{"formula": "BaY2Si2O7F2", "sg": "P-1", "case": "at 600 K", "xc": "r²SCAN", "upper cut-off frequency enclosing 50% of the integrated spectral thermal conductivity κ(ω) [1/cm]": 54, "upper cut-off frequency enclosing 90% of the integrated spectral thermal conductivity κ(ω) [1/cm]": 265}